First-principles data

- freestanding (100)-oriented ZrO2 thin film 4 cation layers thick, cut from the ferroelectric orthorhombic Pca2_1 phase, bare slab, in-plane cell relaxed, areas taken before relaxation, polar axis [001]: r²SCAN+rVV10 (remark: the same calculation in HSE06 missed its lab check; the k-mesh can miss a band edge) depth of the bulk valence band maximum below the higher of the two surface vacuum levels 8.27 eV, E_vac − E_VBM(bulk) on the side with the lower vacuum level 7.89 eV
- unsupported (100) nanosheet comprising 6 cationic layers of m-Hf0.5Zr0.5O2 (P21/c), Hf and Zr occupying alternate planes, O adatoms in a peroxide configuration, 2 per side per 27 Å² surface cell: HSE06 on r²SCAN+rVV10 geometries (remark: this method missed its lab check; the k-mesh can miss a band edge) E_vac − E_VBM(bulk) averaged over both surfaces 10.09 eV
- free-standing (210) slab of antipolar orthorhombic (Pbca) HfO2 with 12 cation layers, bare slab, Miller indices for a 10.0 × 5.2 × 5.0 Å cell: r²SCAN+rVV10 (remark: not checked against measurements; the k-mesh can miss a band edge) ionization energy averaged over both surfaces 5.90 eV, depth of the conduction band minimum below the vacuum level, averaged over both faces 1.64 eV, theoretical electronic band gap (counting any surface states) 4.27 eV